| Compound | Space group | Case | Method | Remark | Result |
|---|---|---|---|---|---|
| titanium carbide | Fm3̄m | bound Ar–vacancy pair, with the vacancy on the C site,, Ar next to 6 Ti and 12 C, including the vacancy's formation, Ar taken from Ar gas, removed C referred to the pure element | PBEsol on rescaled r2SCAN geometries | not checked against measurements | solution energy without ZPE correction 5.97 eV; energy of dissolution (r2SCAN ZPVE included) 6.02 eV |
| W_i in amorphous SiO₂ | - | charge 0, mean over cells' lowest sites | PBEsol on r2SCAN geometries | not checked against measurements; a learned potential made the glass; this method may prefer other sites | dissolution energy relative to bulk W 5.80 eV; solution energy referenced to the isolated W atom -3.35 eV |
| Li_i in amorphous TiSi₂O₆ | - | charge +1, Fermi level at mid-gap, mean over cells' lowest sites | r2SCAN+rVV10 on r2SCAN geometries | not checked against measurements; a learned potential made the glass | dissolution energy relative to bulk Li -3.26 eV; solution energy referenced to the isolated Li atom -4.89 eV |
| titanium nitride | Fm3̄m | In_Ti defect | optB86b-vdW on r2SCAN geometries | not checked against measurements | In impurity formation energy, referenced to bulk In and bulk Ti 6.22 eV |
| AlCTi₂ | P6₃/mmc | Cr_Al defect | DFT-r2SCAN | not checked against measurements | Cr impurity formation energy, referenced to bulk Cr and bulk Al 1.91 eV |
| Co_i in amorphous MgAl₂O₄ | - | charge +2, Fermi level at mid-gap, mean over cells' lowest sites | HSE06 on r2SCAN geometries | not checked against measurements; a learned potential made the glass | solution energy referenced to the isolated Co atom -2.92 eV |
| extra In atom in amorphous SiOₓ with x = 1.75 | - | charge 0, mean over cells' lowest sites | r2SCAN+rVV10 on r2SCAN geometries | not checked against measurements; the glass is a bond-switching model | dissolution energy relative to bulk In 1.78 eV; solution energy referenced to the isolated In atom -0.87 eV |
| dimolybdenum carbide | Pbcn | Os_C defect, rich limits set by the pure elements or spontaneous vacancies, ignoring other compounds | DFT-r2SCAN | not checked against measurements | Os impurity formation energy in the Mo-rich limit, referenced to bulk Os 5.07 eV; Os impurity formation energy in the C-rich limit, referenced to bulk Os 5.58 eV |